Relaxed structures from a DFT study of In on As's site near the interface of HfO2 on In-terminated InAs(001)

They can include metastable forms and reference structures, such as a clean host or a free molecule. Learned potentials proposed many of the starting structures, and made any amorphous part.

A periodic cell (As79H4Hf84In97O190, charge +4), relaxed in HSE06:
454
Lattice="12.2171 12.2171 0 -12.2171 12.2171 0 -0.5656 0.4822 28.2393" pbc="T T T"
O -11.359 12.972 0.035
O 0.843 12.98 0.042
In -6.339 15.464 0.122
In -0.229 2.765 0.207
In -0.214 14.99 0.201
In 5.896 15.52 0.189
In -3.612 6.888 0.401
In -2.912 11.888 0.437
In 9.317 11.897 0.439
In -3.597 19.123 0.382
In -9.346 12.387 0.666
In 2.877 12.386 0.656
In 2.724 6.543 0.762
In 2.74 18.761 0.759
As -1.566 7.961 1.612
As -4.889 17.134 1.647
As -1.579 20.196 1.624
As 1.163 4.648 1.694
As -4.852 4.912 1.712
As 1.221 16.827 1.713
As -4.832 10.756 1.781
As 7.358 10.809 1.775
As -7.697 8.029 1.869
As 4.506 8.041 1.863
As -1.822 13.814 1.851
As 10.367 13.834 1.855
As -7.643 13.936 1.931
As 4.581 13.907 1.905
As 1.348 10.735 1.994
As 1.34 22.96 2.008
In -3.387 15.522 3.098
In -0.238 18.499 3.132
In 2.814 3.237 3.194
In -0.347 6.223 3.205
In 9.01 9.329 3.228
In 2.931 15.458 3.239
In 5.876 6.329 3.299
In -3.194 9.251 3.258
In -6.333 12.22 3.344
In 11.996 12.353 3.342
In 8.839 15.51 3.252
In -6.325 6.336 3.357
In -0.183 12.342 3.352
In 5.97 12.34 3.421
In 2.883 9.295 3.496
In 2.885 21.505 3.477
As 1.336 1.71 4.81
As -1.797 4.726 4.819
As 4.259 4.848 4.793
As 1.258 7.69 4.816
As 7.418 7.845 4.828
As -1.747 10.827 4.844
As 1.391 13.907 4.791
As -1.746 16.867 4.787
As 4.356 16.998 4.844
As 1.274 19.904 4.846
As -4.732 7.805 4.859
As 10.439 10.849 4.868
As -4.734 13.934 4.857
As 7.444 13.944 4.884
As -7.812 10.834 5.002
As 4.425 10.847 4.962
In -6.786 15.128 6.016
In -2.929 18.835 6.083
In -0.228 3.207 6.32
In -0.221 9.26 6.345
In -0.176 21.556 6.319
In -3.277 6.243 6.388
In 2.718 6.246 6.44
In -6.258 9.268 6.427
In -3.254 12.244 6.425
In -9.442 12.375 6.38
In 2.873 12.411 6.394
In 8.967 12.409 6.395
In -0.051 15.424 6.351
In 5.882 15.463 6.37
In 2.842 18.472 6.399
In 5.972 9.372 6.466
In -3.71 15.831 6.78
As 1.356 10.79 7.839
As -1.698 1.684 7.898
As -1.737 7.765 7.903
As 4.348 7.798 7.864
As -1.633 13.846 7.853
As 4.351 13.953 7.921
As 7.388 16.982 7.915
As 4.38 19.989 7.916
As 1.337 23.017 7.91
As 1.208 4.752 7.955
As -4.752 10.783 7.994
As 7.476 10.881 7.982
As -7.935 13.906 7.974
As 1.324 16.976 7.963
As -1.669 20.045 7.966
In -3.241 3.245 9.358
In -6.354 12.317 9.389
In 5.855 12.401 9.426
In -0.22 24.531 9.403
In 2.733 3.265 9.467
In -0.256 6.322 9.531
In -3.213 9.213 9.523
In 2.841 9.324 9.473
In -0.117 12.209 9.467
In 2.855 15.452 9.49
In -0.145 18.526 9.505
In 5.876 18.488 9.481
In -3.239 21.541 9.493
In 2.887 21.511 9.459
In -2.925 15.202 9.702
In 5.517 6.618 9.83
As -4.835 13.922 10.834
As 7.448 13.934 10.828
As -10.962 13.873 10.927
As 1.272 13.889 10.919
As -1.831 4.794 10.979
As -1.603 10.69 11.005
As -7.806 10.808 10.979
As 4.412 10.81 10.969
As 4.3 17.045 11.028
As -1.762 17.081 11.024
As -1.587 22.926 11
As 4.215 4.783 11.084
As -4.823 7.764 11.051
As 1.308 7.842 11.054
As -4.772 20.023 11.074
As 1.339 20.064 11.06
In -3.306 12.232 12.238
In 8.91 12.253 12.219
In 5.985 15.519 12.337
In -0.316 3.195 12.395
In -9.404 12.348 12.395
In 2.82 12.343 12.404
In -0.256 15.406 12.447
In -6.242 15.544 12.383
In -3.319 6.265 12.632
In -6.257 9.35 12.622
In 2.71 6.36 12.724
In 5.941 9.395 12.653
In -3.332 18.49 12.698
In 2.802 18.562 12.661
In -0.033 9.351 12.802
In -0.029 21.577 12.778
As -7.727 13.878 13.68
As -2.009 13.91 13.727
As 4.498 13.876 13.672
As 10.21 13.902 13.736
As 1.226 4.569 14.037
As -4.49 10.757 13.979
As 7.742 10.769 13.98
As 1.27 16.819 14.04
As 7.333 16.899 14.143
As -1.644 7.64 14.172
As -7.923 7.96 14.185
As 4.275 7.968 14.184
As -10.723 11.052 14.243
As 1.489 11.056 14.248
As -4.889 16.906 14.175
As -1.625 19.861 14.181
In -6.208 12.343 15.126
In 6.007 12.345 15.128
In -9.118 15.387 15.249
In 3.116 15.376 15.247
In -0.423 0.428 15.319
In -0.425 12.646 15.324
In -0.699 5.535 15.526
In -3.689 14.923 15.523
In 8.525 14.94 15.512
In -0.684 17.74 15.525
In -6.645 18.335 15.507
In 5.593 18.313 15.498
In -2.725 9.336 15.845
In -2.735 21.569 15.836
In -8.985 9.724 15.959
In 3.225 9.739 15.97
O -1.134 10.792 16.049
O -1.133 23.005 16.043
O -2.135 4.131 16.121
O 3.91 4.918 16.058
O -2.133 16.341 16.114
O 3.918 17.127 16.058
O -7.086 10.825 16.223
O 5.13 10.823 16.224
O -5.528 13.918 16.427
O 6.683 13.912 16.431
O -9.512 13.939 16.6
O 2.709 13.934 16.603
O -0.154 1.977 16.791
O -0.151 14.196 16.786
H -4.091 9.347 16.885
H 8.135 9.328 16.901
O -2.792 13.918 17.189
O 9.416 13.927 17.188
O 1.57 9.271 17.315
O 1.572 21.487 17.311
O -1.355 8.372 17.547
O -1.351 20.587 17.545
O 5.622 6.341 17.639
O 5.625 18.554 17.637
O -3.78 18.77 17.65
O -0.433 5.381 17.685
O -3.78 6.556 17.652
O -0.433 17.594 17.681
Hf -1.509 3.227 17.829
O -8.088 9.06 17.81
O 4.126 9.061 17.812
Hf -0.248 10.142 17.756
Hf -1.506 15.444 17.831
Hf -0.247 22.357 17.751
Hf -10.766 13.915 18.029
Hf 1.454 13.916 18.03
Hf 3.865 5.304 18.077
Hf 3.87 17.52 18.072
Hf -6.537 10.371 18.18
Hf 5.679 10.372 18.183
O -11.429 11.945 18.298
O 0.787 11.945 18.298
Hf -6.373 14.046 18.273
Hf 5.843 14.043 18.273
O -7.52 15.59 18.3
O 4.697 15.589 18.304
Hf -1.982 6.719 18.506
O -4.682 11.401 18.527
O 7.533 11.399 18.525
O -7.299 12.299 18.49
O 4.915 12.296 18.493
Hf -1.981 18.938 18.501
O 2.282 3.931 18.552
O -2.104 10.894 18.61
O 10.113 10.896 18.605
O 2.282 16.146 18.551
O 2.293 6.548 18.693
O 2.295 18.764 18.689
Hf -3.138 12.715 18.807
Hf 9.076 12.718 18.801
Hf -5.135 6.818 18.993
O -5.306 8.892 18.996
O 6.908 8.891 19
Hf -5.133 19.035 18.995
O -2.471 4.6 19.139
Hf 2.581 8.684 19.095
O -2.472 16.816 19.135
Hf 2.583 20.902 19.09
O 0.11 3.095 19.196
O 0.111 15.312 19.195
O -4.655 14.258 19.255
O 7.559 14.255 19.259
Hf 0.773 5.169 19.44
Hf 0.777 17.388 19.438
O -2.187 2.131 19.64
O -2.186 14.35 19.64
O 0.465 9.618 19.681
Hf -3.584 9.968 19.73
Hf 8.634 9.97 19.727
O -9.613 13.527 19.677
O 2.603 13.525 19.677
O 0.465 21.835 19.678
O -9.32 10.605 19.754
O 2.896 10.604 19.758
O -3.198 7.786 19.863
O -3.198 20.001 19.859
O 4.358 5.134 20.046
O -0.464 6.872 19.966
O 4.358 17.352 20.044
O -0.464 19.088 19.961
O -4.977 5.088 20.079
O -4.976 17.304 20.078
O -7.89 7.929 20.19
O 4.325 7.926 20.19
O -6.881 10.467 20.237
O 5.334 10.467 20.239
Hf -8.734 15.448 20.222
Hf 3.485 15.45 20.222
Hf -3.748 15.728 20.317
Hf 8.466 15.728 20.317
Hf -10.996 11.5 20.416
Hf 1.221 11.502 20.419
O -7.158 14.122 20.41
O 5.056 14.121 20.415
Hf -7.98 12.139 20.451
Hf 4.235 12.14 20.454
O -0.486 12.529 20.58
O 11.734 12.53 20.582
O -3.216 11.853 20.74
O 9.002 11.852 20.735
O 2.141 4.909 20.989
O 2.142 17.128 20.987
Hf -0.684 2.38 21.104
O 1.83 7.858 21.109
Hf -0.68 14.597 21.104
O 1.831 20.077 21.104
O -2.001 9.538 21.242
O -2 21.754 21.238
Hf -0.065 8.42 21.271
Hf -0.065 20.637 21.266
O -0.293 4.544 21.388
Hf 3.458 6.518 21.421
O -0.291 16.762 21.386
Hf 3.458 18.737 21.418
O -5.344 7.316 21.467
Hf -6.609 8.917 21.496
Hf 5.61 8.915 21.495
O -5.344 19.53 21.464
O -4.55 9.773 21.697
O 7.668 9.771 21.695
O 1.212 2.529 21.847
O -9.572 12.178 21.823
O 2.642 12.18 21.825
O 1.215 14.748 21.843
O -6.42 12.359 21.902
O 5.793 12.359 21.906
O -2.497 3.246 21.982
O -3.344 5.865 22.049
Hf -3.349 7.962 22.012
O -5.244 15.516 22.018
O -2.492 15.461 21.983
O 6.97 15.518 22.02
O -3.342 18.08 22.047
Hf -3.347 20.179 22.008
Hf -1.651 11.515 22.085
Hf 10.563 11.516 22.085
O 0.393 10.456 22.172
O 0.394 22.671 22.17
Hf -5.321 5.318 22.319
O -8.488 15.119 22.263
O 3.727 15.125 22.265
Hf -5.321 17.535 22.317
O -7.224 17.835 22.525
O 4.993 17.841 22.519
Hf -6.703 14.19 22.586
Hf 5.511 14.192 22.591
O -1.054 1.172 22.704
O -1.366 7.454 22.653
O -1.042 13.387 22.706
O -1.365 19.671 22.65
Hf -1.661 5.103 22.805
O -7.997 8.07 22.78
O 4.221 8.064 22.778
Hf -1.656 17.322 22.801
Hf 1.411 4.467 22.878
Hf 1.417 16.686 22.878
O -6.639 10.116 23.227
O 5.58 10.11 23.227
Hf -5.073 11.414 23.155
Hf 7.14 11.418 23.159
Hf -9.89 13.678 23.216
Hf 2.324 13.681 23.219
O 2.725 5.885 23.315
O 2.726 18.109 23.311
O -3.188 12.256 23.417
O 9.026 12.253 23.416
O 0.078 5.636 23.826
O 0.083 17.855 23.823
O -3.618 8.07 23.975
Hf -2.384 14.171 23.971
Hf 9.823 14.171 23.974
O -3.618 20.284 23.971
O -1.137 3.521 24.126
O -1.377 10.631 24.051
O -8.133 13.285 24.105
O -5.52 13.29 24.081
O 4.08 13.284 24.104
O 6.698 13.293 24.082
O -1.131 15.741 24.123
O -1.377 22.847 24.053
O 1.898 3.169 24.323
O -5.35 5.356 24.339
O 1.895 15.388 24.324
O -5.339 17.564 24.338
Hf 4.509 6.16 24.432
Hf 0.721 10.606 24.377
O -11.197 12.657 24.354
O 1.026 12.655 24.364
Hf 4.514 18.383 24.427
Hf 0.724 22.825 24.369
Hf 4.257 9.261 24.549
Hf -7.959 9.269 24.551
O -2.39 5.747 24.682
O 0.377 8.603 24.704
O -9.476 10.597 24.715
O 2.741 10.589 24.713
O -2.384 17.964 24.68
O 0.378 20.823 24.704
Hf -1.633 7.841 24.8
Hf -1.63 20.062 24.799
O -3.827 15.243 24.9
O 8.381 15.246 24.899
O -4.471 10.543 24.961
O 7.744 10.543 24.962
O -6.466 7.835 25.063
O 5.751 7.823 25.057
O 3.183 7.661 25.266
O 3.184 19.885 25.267
O 4.132 16.786 25.436
O -1.592 13.173 25.524
O 10.624 13.17 25.522
O -8.083 16.789 25.463
Hf -2.617 11.207 25.646
Hf 9.598 11.207 25.649
Hf -0.637 4.826 25.706
Hf -4.741 8.589 25.716
Hf 7.472 8.591 25.704
Hf -0.625 17.044 25.701
Hf -3.975 4.885 25.864
Hf -5.209 14.043 25.939
Hf -3.962 17.106 25.854
O -2.528 9.142 26.039
O 5.039 10.441 26.048
Hf -8.297 12.27 25.993
Hf 3.91 12.251 25.987
Hf 6.999 14.042 25.951
O -2.533 21.356 26.037
Hf 1.339 7.39 26.1
O -7.181 10.456 26.054
Hf 1.341 19.61 26.099
O 1.367 5.359 26.18
O -0.69 6.833 26.241
O 1.375 17.579 26.18
O -0.687 19.051 26.238
Hf 2.52 3.688 26.284
O 0.226 11.127 26.328
Hf -11.891 13.237 26.279
Hf 0.326 13.234 26.288
Hf 2.536 15.908 26.288
O 0.236 23.347 26.323
O -9.796 13.656 26.531
O 2.421 13.654 26.543
O 0.269 3.141 26.563
O -4.132 6.764 26.621
O 0.279 15.36 26.562
O -4.127 18.98 26.615
O -4.007 12.709 26.66
O 8.218 12.711 26.658
O -6.942 13.518 26.692
O 5.28 13.468 26.681
O -2.178 4.342 26.969
O -5.306 15.864 26.962
O 6.897 15.864 26.965
O -2.165 16.561 26.973
H 2.887 6.714 27.43
H 2.89 18.937 27.424
O -5.306 8.909 27.666
O 6.915 8.907 27.658
O -2.132 11.176 27.672
O 10.091 11.167 27.673
O 0.993 8.458 27.757
O 0.993 20.676 27.76
O -8.683 11.514 27.874
O 3.522 11.49 27.863
O -8.871 16.243 28.012
O 3.371 16.284 27.997
In -0.395 10.043 28.169
In -7.05 10.104 28.197
In 5.185 10.123 28.196
In -0.365 22.286 28.161

A periodic cell (As79H4Hf84In97O190, charge +3, net moment 1 μB), relaxed in HSE06:
454
Lattice="12.2171 12.2171 0 -12.2171 12.2171 0 -0.5656 0.4822 28.2393" pbc="T T T"
O -11.352 12.969 0.037
O 0.861 12.975 0.048
In -0.221 2.766 0.212
In -0.2 14.989 0.23
In -6.327 15.489 0.177
In 5.902 15.519 0.204
In -3.608 6.891 0.406
In 9.313 11.903 0.438
In -3.601 19.11 0.395
In -2.913 11.894 0.454
In -9.351 12.36 0.685
In 2.875 12.371 0.685
In 2.723 6.538 0.761
In 2.734 18.755 0.765
As -1.568 7.966 1.62
As -1.555 20.167 1.609
As 1.166 4.645 1.698
As -4.85 4.916 1.72
As 1.212 16.84 1.725
As -4.85 17.118 1.693
As -4.849 10.782 1.79
As 7.36 10.807 1.776
As -7.696 8.025 1.862
As 4.502 8.042 1.856
As -1.84 13.834 1.865
As 10.37 13.835 1.854
As -7.638 13.9 1.915
As 4.575 13.909 1.917
As 1.333 10.734 2.015
As 1.33 22.941 2.016
In 2.833 3.2 3.165
In -0.345 6.224 3.205
In 9.055 9.328 3.193
In -3.38 15.514 3.235
In 2.908 15.457 3.248
In -0.295 18.448 3.195
In 5.877 6.338 3.296
In -3.2 9.278 3.256
In 12 12.353 3.343
In 8.844 15.512 3.253
In -6.33 6.342 3.365
In -6.254 12.307 3.414
In 5.973 12.34 3.423
In -0.206 12.354 3.364
In 2.884 9.292 3.493
In 2.898 21.502 3.482
As 1.344 1.708 4.805
As -1.794 4.728 4.822
As 4.291 4.789 4.777
As 1.263 7.689 4.818
As 7.478 7.833 4.812
As 1.37 13.919 4.81
As -1.76 16.914 4.817
As 4.349 17 4.845
As 1.283 19.898 4.827
As -4.734 7.818 4.858
As -1.766 10.841 4.867
As 10.447 10.844 4.866
As -4.756 13.933 4.891
As 7.447 13.945 4.885
As -7.796 10.845 4.97
As 4.425 10.845 4.963
In -6.598 15.221 6.217
In -0.219 3.204 6.313
In -0.227 9.265 6.332
In -0.125 15.453 6.334
In -3.006 18.687 6.261
In -0.155 21.544 6.304
In 2.729 6.197 6.384
In -3.281 6.254 6.381
In -6.261 9.294 6.426
In 6.026 9.38 6.413
In -3.279 12.331 6.411
In -9.424 12.363 6.36
In 2.868 12.418 6.385
In 8.977 12.409 6.388
In 5.879 15.469 6.364
In 2.83 18.475 6.404
In -5.607 17.776 7.232
As 4.451 7.708 7.836
As 1.388 10.759 7.835
As -1.611 13.824 7.83
As -1.688 1.683 7.896
As -1.738 7.771 7.901
As 4.349 13.956 7.918
As 7.39 16.986 7.91
As 4.382 19.995 7.91
As 1.344 23.017 7.898
As 1.223 4.745 7.95
As -4.741 10.805 7.981
As 7.49 10.88 7.98
As -7.958 13.879 7.967
As 1.309 16.969 7.954
As -1.639 20.07 7.955
In -3.236 3.247 9.348
In -0.13 12.236 9.404
In -6.362 12.317 9.382
In 5.865 12.408 9.407
In -0.205 24.526 9.396
In 2.739 3.235 9.452
In -0.255 6.315 9.508
In -3.217 9.234 9.511
In 2.855 9.316 9.494
In 2.842 15.457 9.483
In -0.144 18.536 9.495
In 5.876 18.496 9.473
In -3.2 21.547 9.475
In 2.888 21.515 9.452
In -2.876 15.15 9.64
In 5.5 6.646 9.997
As -4.827 13.946 10.8
As 7.451 13.937 10.822
As -10.964 13.872 10.935
As 1.278 13.872 10.907
As -1.826 4.795 10.973
As -4.817 7.769 11.043
As 1.319 7.82 11.05
As -1.586 10.705 10.982
As -7.802 10.803 10.983
As 4.442 10.803 10.966
As 4.301 17.045 11.02
As -1.779 17.069 10.988
As -1.58 22.938 11.009
As 4.182 4.76 11.123
As -4.734 20.059 11.108
As 1.345 20.065 11.061
In -3.3 12.246 12.209
In 8.915 12.264 12.217
In 5.985 15.523 12.329
In -0.318 3.196 12.394
In -9.398 12.344 12.392
In 2.824 12.341 12.392
In -0.255 15.407 12.417
In -6.225 15.535 12.382
In -3.317 6.27 12.621
In -6.252 9.349 12.618
In 5.957 9.41 12.684
In -3.309 18.471 12.698
In 2.809 18.564 12.655
In 2.695 6.355 12.756
In -0.035 9.366 12.775
In -0.018 21.577 12.775
As -7.72 13.875 13.679
As -2.003 13.913 13.718
As 4.503 13.872 13.666
As 10.21 13.908 13.742
As -4.48 10.77 13.96
As 7.757 10.79 13.996
As 1.268 16.815 14.024
As 1.218 4.56 14.054
As 7.335 16.901 14.138
As -1.634 7.644 14.16
As -7.917 7.96 14.186
As 4.279 7.97 14.192
As -10.718 11.054 14.246
As 1.495 11.053 14.239
As -4.883 16.906 14.177
As -1.613 19.858 14.182
In -6.2 12.341 15.123
In 6.007 12.354 15.134
In -9.11 15.383 15.249
In 3.112 15.373 15.236
In -0.42 0.427 15.318
In -0.419 12.649 15.315
In -0.706 5.541 15.529
In -3.682 14.92 15.518
In 8.523 14.945 15.513
In -0.677 17.734 15.523
In -6.638 18.333 15.511
In 5.592 18.31 15.496
In -2.724 9.349 15.82
In -2.729 21.562 15.838
In -8.982 9.724 15.957
In 3.224 9.744 15.971
O -1.129 10.798 16.045
O -1.13 23.005 16.044
O -2.14 4.136 16.126
O 3.913 4.918 16.056
O -2.131 16.34 16.114
O 3.918 17.121 16.056
O -7.078 10.824 16.222
O 5.131 10.826 16.226
O -5.525 13.916 16.428
O 6.681 13.919 16.437
O -9.514 13.937 16.601
O 2.707 13.936 16.6
O -0.156 1.976 16.793
O -0.149 14.197 16.784
H -4.083 9.341 16.87
H 8.138 9.322 16.901
O -2.79 13.918 17.188
O 9.414 13.93 17.19
O 1.569 9.273 17.316
O 1.573 21.487 17.312
O -1.354 8.372 17.545
O -1.35 20.588 17.547
O 5.622 6.341 17.641
O 5.624 18.551 17.636
O -0.434 5.384 17.687
O -3.78 6.554 17.654
O -0.431 17.594 17.681
O -3.782 18.77 17.652
Hf -1.51 3.228 17.83
O -8.088 9.063 17.809
O 4.126 9.065 17.812
Hf -0.251 10.142 17.755
Hf -1.506 15.444 17.831
Hf -0.245 22.358 17.752
Hf -10.767 13.916 18.03
Hf 1.455 13.917 18.028
Hf 3.864 5.304 18.076
Hf 3.868 17.518 18.07
Hf -6.536 10.373 18.18
Hf 5.678 10.373 18.185
O -11.429 11.945 18.3
O 0.786 11.947 18.299
Hf -6.372 14.045 18.273
Hf 5.842 14.044 18.279
O -7.52 15.589 18.297
O 4.696 15.588 18.307
Hf -1.982 6.723 18.507
O -4.682 11.402 18.526
O 7.533 11.401 18.525
O -7.299 12.299 18.491
O 4.915 12.298 18.496
Hf -1.981 18.937 18.501
O 2.281 3.932 18.55
O -2.105 10.893 18.608
O 10.113 10.896 18.604
O 2.28 16.146 18.551
O 2.293 6.55 18.692
O 2.294 18.765 18.688
Hf -3.138 12.715 18.807
Hf 9.077 12.719 18.802
Hf -5.137 6.818 18.993
O -5.304 8.893 18.991
O 6.908 8.893 19.001
Hf -5.133 19.036 18.998
O -2.471 4.601 19.142
Hf 2.58 8.686 19.095
O -2.471 16.817 19.135
Hf 2.583 20.902 19.09
O 0.11 3.097 19.197
O 0.11 15.312 19.195
O -4.655 14.258 19.255
O 7.559 14.255 19.263
Hf 0.772 5.171 19.441
Hf 0.776 17.388 19.44
O -2.187 2.132 19.641
O -2.186 14.351 19.64
O 0.463 9.619 19.681
Hf -3.585 9.969 19.732
Hf 8.635 9.971 19.729
O -9.611 13.53 19.675
O 2.604 13.528 19.676
O 0.465 21.834 19.679
O -9.32 10.605 19.755
O 2.894 10.605 19.759
O -3.198 7.788 19.863
O -3.198 20.002 19.859
O 4.358 5.134 20.043
O -0.464 6.874 19.967
O 4.356 17.353 20.043
O -0.464 19.088 19.961
O -4.977 5.089 20.079
O -4.976 17.304 20.078
O -7.89 7.931 20.189
O 4.326 7.929 20.19
O -6.881 10.468 20.237
O 5.333 10.468 20.241
Hf -8.734 15.447 20.222
Hf 3.482 15.451 20.225
Hf -3.749 15.729 20.318
Hf 8.466 15.73 20.319
Hf -10.997 11.499 20.42
Hf 1.218 11.502 20.42
O -7.158 14.122 20.411
O 5.055 14.122 20.418
Hf -7.98 12.141 20.453
Hf 4.234 12.141 20.458
O -0.486 12.531 20.582
O 11.735 12.531 20.584
O -3.213 11.854 20.735
O 9.005 11.852 20.734
O 2.141 4.91 20.987
O 2.141 17.128 20.987
Hf -0.684 2.382 21.106
O 1.83 7.861 21.107
Hf -0.682 14.598 21.106
O 1.83 20.077 21.103
O -2.001 9.54 21.242
O -2 21.755 21.238
Hf -0.066 8.423 21.274
Hf -0.065 20.637 21.269
O -0.293 4.546 21.388
Hf 3.458 6.519 21.419
O -0.292 16.763 21.387
Hf 3.458 18.738 21.418
O -5.345 7.317 21.468
Hf -6.609 8.919 21.499
Hf 5.61 8.916 21.497
O -5.343 19.531 21.465
O -4.551 9.775 21.697
O 7.668 9.773 21.697
O 1.213 2.529 21.844
O -9.573 12.181 21.822
O 2.639 12.182 21.825
O 1.214 14.748 21.843
O -6.422 12.36 21.906
O 5.792 12.359 21.908
O -2.496 3.249 21.982
O -3.344 5.867 22.048
Hf -3.349 7.964 22.015
O -5.245 15.517 22.02
O -2.494 15.463 21.982
O 6.968 15.519 22.021
O -3.342 18.08 22.046
Hf -3.348 20.179 22.011
Hf -1.654 11.517 22.089
Hf 10.563 11.517 22.087
O 0.39 10.456 22.172
O 0.393 22.669 22.169
Hf -5.321 5.319 22.323
O -8.489 15.122 22.262
O 3.725 15.127 22.267
Hf -5.319 17.534 22.324
O -7.223 17.837 22.518
O 4.993 17.84 22.518
Hf -6.706 14.19 22.592
Hf 5.509 14.192 22.593
O -1.056 1.174 22.704
O -1.367 7.456 22.653
O -1.047 13.39 22.707
O -1.365 19.671 22.65
Hf -1.661 5.104 22.806
O -7.996 8.068 22.779
O 4.222 8.064 22.777
Hf -1.659 17.32 22.806
Hf 1.412 4.469 22.877
Hf 1.414 16.688 22.88
O -6.639 10.114 23.231
O 5.578 10.111 23.229
Hf -5.077 11.418 23.168
Hf 7.138 11.419 23.167
Hf -9.893 13.68 23.22
Hf 2.321 13.682 23.223
O 2.725 5.889 23.309
O 2.724 18.11 23.308
O -3.193 12.26 23.41
O 9.024 12.254 23.414
O 0.079 5.636 23.825
O 0.08 17.853 23.826
O -3.618 8.072 23.977
Hf -2.388 14.169 23.979
Hf 9.824 14.17 23.98
O -3.618 20.284 23.973
O -1.138 3.522 24.125
O -1.381 10.635 24.055
O -8.134 13.284 24.099
O -5.521 13.291 24.086
O 4.079 13.284 24.101
O 6.697 13.294 24.084
O -1.136 15.739 24.126
O -1.378 22.85 24.051
O 1.892 3.171 24.32
O -5.351 5.355 24.34
O 1.889 15.388 24.323
O -5.347 17.567 24.34
Hf 4.512 6.16 24.427
Hf 0.716 10.607 24.384
O -11.199 12.653 24.352
O 1.022 12.654 24.364
Hf 4.513 18.38 24.427
Hf 0.721 22.822 24.378
Hf -7.959 9.265 24.556
Hf 4.256 9.262 24.552
O -2.39 5.748 24.681
O 0.374 8.602 24.704
O -9.477 10.593 24.714
O 2.738 10.588 24.715
O -2.389 17.963 24.681
O 0.376 20.818 24.704
Hf -1.634 7.842 24.804
Hf -1.631 20.057 24.802
O -3.833 15.243 24.9
O 8.38 15.247 24.897
O -4.469 10.546 24.968
O 7.744 10.542 24.966
O -6.465 7.83 25.063
O 5.751 7.826 25.059
O 3.183 7.66 25.263
O 3.183 19.88 25.264
O -8.086 16.78 25.435
O 4.129 16.779 25.426
O -1.591 13.171 25.526
O 10.627 13.17 25.523
Hf -0.634 4.825 25.706
Hf -4.744 8.589 25.721
Hf 7.473 8.587 25.713
Hf -2.615 11.209 25.663
Hf 9.6 11.207 25.652
Hf -0.632 17.039 25.709
Hf -3.971 4.885 25.87
Hf -3.964 17.099 25.869
O -2.528 9.141 26.044
Hf -8.304 12.26 25.993
Hf 3.905 12.253 25.992
Hf -5.213 14.043 25.952
Hf 6.998 14.046 25.953
O -2.53 21.355 26.037
Hf 1.339 7.388 26.101
O -7.181 10.446 26.056
O 5.035 10.441 26.052
Hf 1.341 19.603 26.103
O 1.37 5.357 26.178
O -0.689 6.831 26.242
O 1.371 17.573 26.181
O -0.688 19.047 26.242
Hf 2.531 3.688 26.287
O 0.221 11.126 26.332
Hf -11.885 13.237 26.285
Hf 0.329 13.236 26.296
Hf 2.536 15.905 26.29
O 0.23 23.344 26.325
O -9.795 13.662 26.515
O 2.421 13.66 26.527
O 0.268 3.14 26.565
O -4.13 6.764 26.622
O 0.269 15.357 26.572
O -4.13 18.978 26.619
O -4 12.713 26.665
O 8.218 12.715 26.654
O -6.939 13.487 26.687
O 5.28 13.467 26.681
O -2.18 4.342 26.965
O -5.314 15.863 26.969
O 6.899 15.864 26.969
O -2.177 16.563 26.971
H 2.885 6.721 27.425
H 2.882 18.936 27.423
O -5.304 8.906 27.666
O 6.914 8.902 27.663
O -2.132 11.178 27.682
O 10.087 11.171 27.672
O 0.992 8.458 27.756
O 0.993 20.674 27.757
O -8.699 11.501 27.864
O 3.516 11.495 27.866
O -8.847 16.276 27.995
O 3.383 16.282 27.99
In -0.395 10.041 28.182
In -7.042 10.113 28.208
In 5.185 10.123 28.2
In -0.381 22.268 28.169
